Simulation summary

Au_Si–H complex near the interface of HfO2/SiO2 on Si0.75Ge0.25(001) strained to Si, 3.0 Å into the Si0.75Ge0.25 from interface 1, the upper (001) face of Si0.75Ge0.25 against SiO2
functional: HISS
remark: one site in one model; not checked against measurements
hydrogen binding energy (positive when bound, relative to the free atom) for a charge-conserving reaction at q = +1: 2.21 eV
hydrogen binding energy (positive when bound, relative to the free atom) for a charge-conserving reaction at q = 0: 2.28 eV
hydrogen binding energy (positive when bound, relative to the free atom) for a charge-conserving reaction at q = -1: 2.02 eV
hydrogen binding energy (positive when bound, relative to the free atom) for a charge-conserving reaction at q = -2: 2.01 eV
energy released on binding a free H atom when EF lies at the top of the Si0.75Ge0.25 valence band: 2.28 eV
Eb vs. free H atom (EF = Ev + Eg/2 in Si0.75Ge0.25, > 0 if bound): 2.09 eV

a 5-atom Mg cluster on bare TiN(100), lowest form found, unreacted with the surface
functional: r2SCAN+rVV10
remark: this method missed its lab check; a larger cell may hold a lower, longer shape; the flat form may be barely stable, or a saddle
binding energy per atom relative to isolated adatoms (positive = bound): 0.63 eV
E_(N−1) + E1 − EN (adsorbed clusters and isolated adatom): 0.64 eV
E_form per atom (vs. bulk metal): 0.36 eV
average binding energy per atom of the supported cluster, free-atom reference (positive = bound): 1.46 eV
energy required to break up into separate 3- and 2-atom clusters on the surface: 1.17 eV

amorphous In-Ga-Zn oxide (In:Ga:Zn = 2:3:1), Ga atom (bonded to 5 O; 2.85 Å from the defect) at interstitial H (charge -1; as a hydroxyl; nearest metals Ga at 2.5 Å, In at 2.7 Å, Ga at 2.9 Å, In at 2.9 Å and Ga at 3.1 Å)
functional: r2SCAN
remark: not checked against measurements; a learned potential made the glass; metals trap two of the electrons, and in HSE06 such forms are almost never as stable as charge +1; without the cell's charged background, about 0.2 eV higher per unit of positive charge; with the core hole its sign may differ
initial-state ΔBE(Ga 1s) vs. the Ga mean in the defect-free film: -0.32 eV
change in the atom's initial-state Ga 1s binding energy on introducing the defect: 0.05 eV

third TS of the aqueous AlCl2(H2O)-PH2 + HF reaction (Al-P bond-breaking pathway, cluster model of AlP), 3 further explicit waters, etchant at 1 mol/L, a path on which the metal first binds the new group; at this point: Al-P breaks
functional: B3LYP-D4/C-PCM
Al–P(leaving group) distance: 2.976 angstrom
imaginary frequency magnitude: 56 1/cm

reaction Zr(MeCp)2* → Zr(cyclo[C(CH3)CHCCHCH])(MeCp)* + H* on Al-terminated D023-ZrAl3(110)
functional: rev-vdW-DF2
remark: this method puts whole depositions too far uphill; an adsorbate's ring lies on the surface, and has nearly left its metal
reaction energy for separately adsorbed reactants and products: -0.34 eV

Cr/1T-PtS2 monolayer (single adatom)
functional: r2SCAN+rVV10
remark: this method missed its lab check on metal adatoms
adsorption energy referenced to the isolated gas-phase atom (negative if bound): -1.912 eV

bare AlN(10-10) surface, surface N atom (bonded to 3 Al, and to C of the adsorbate; 0.1 Å below the adsorbate-free surface's top heavy atom) beside intact adsorbed CoCp(CO)2, coverage 1.08 per nm²
functional: HSE06 ΔSCF on r2SCAN+rVV10 geometries
remark: its lab check passed, but had no case like this
N 1s binding energy (referenced to the vacuum level of the adsorbate-free surface, calibrated to one measured line): 402.53 eV
ΔBE(N 1s) vs. the substrate peak: 1.41 eV

CdS (F-43m), in shear on (111) along [11-2], other stresses relaxed
functional: RPBE
remark: not checked against measurements; another distortion may set in much earlier
engineering shear strain γ at the ideal shear strength: 49 %

wurtzite GaN (P63mc), F on N's site next to Sc on Ga's site, charge 0, atom: Sc with 3 N at 2.04 to 2.09 Å and 1 F at 2.05 Å, part of the defect
functional: r2SCAN
ground-state partial charge on scandium from Bader analysis: 1.87 e

quartz-type germanium oxide, germanium vacancy, net spin 0 μB at charge -2 and 1 μB at charge -3, in a metastable form at charge -2
functional: HSE06
remark: a lower electronic state was found; one charge is never the lowest (negative U); an unsure charge correction; one vibration describes it poorly; such barriers missed their lab check, and real ones can be far lower
classical e⁻ capture barrier (CCD curve crossing, q_initial = -2): 1.16 eV
classical hole capture barrier at charge -3 from the configuration coordinate diagram: 0.12 eV

NbAl3 (I4/mmm), Ga migration by the vacancy mechanism, on Al's site, paired with a vacancy of Al
functional: r2SCAN
remark: this method missed its lab check
activation energy for diffusion with a frozen-in vacancy concentration: 1.12 eV

amorphous Al2O3 sandwiched between TiN(001) electrodes with 5.2 additional O atoms/nm², Al atom (bonded to 4 O at 1.70 to 1.79 Å; bonded to the added O; 2.8 Å into the amorphous Al2O3 from the electrode's outer plane) at interstitial O (1.7 Å into the amorphous Al2O3 from the electrode's outer plane) in a stack
functional: r2SCAN
remark: one small model of the interface; the stack has a lower, rebuilt form; includes a wider rearrangement of the stack; atoms move off their sites
Bader atomic charge QB(Al) in the electronic ground state: 2.57 e
electron gain on the core-hole atom in bands within about 1 eV of the Fermi level: 0.00

substitutional Si on the C site near the SiO2/4H-SiC(1-100) interface, 2.1 Å into the 4H-SiC from interface 2, at a site bonded to 4 Si
functional: HSE06
remark: one site in one model; shallow levels aren't counted; includes a wider rearrangement of the stack; its rebonding leaves an atom further out short of a bond; its depth differs with its charge
favoured charge state with the Fermi energy at the 4H-SiC VBM: 4 e
stable charge q for a Fermi energy at the 4H-SiC conduction-band edge: 0.00 e

zinc-blende gallium monophosphide (#216), substitutional titanium on the gallium site, charge 0, spin 1/2, about D2 symmetry, nucleus: Ga with 4 P at 2.36 to 2.37 Å, 3.88 Å from the atom with the most spin, mean of 4 alike
functional: r2SCAN on HSE06 geometries
Voronoi spin population of the atom: -0.001 electrons

(Sr, W)-codoped t-HfO2 (P42/nmc) with dopants on 6.25% and 6.25% of cation sites, respectively, stress-free, one quasi-random Hf28Sr2W2O64 cell
functional: r2SCAN+rVV10
remark: the tetragonal cell is distorted, and is tetragonal only on average
mean net Bader charge of Sr: 1.59 e
mean net Bader charge of Hf: 2.74 e
mean net Bader charge of W: 3.09 e
mean net Bader charge of O: -1.34 e

aqueous cleavage of the Si-O bond of Si-OH at a corner of the cage Si4O6, whose other corners bear H (a cluster model of SiO2) by OH⁻, 3 further explicit waters, etchant at 1 mol/L, a second alternative to the lowest path found, associative path
functional: ωB97M-V/C-PCM//B3LYP-D4
remark: this method missed its lab check
largest free energy barrier at 25 °C measured from the reactants or any preceding minimum: 64.6 kJ mol⁻¹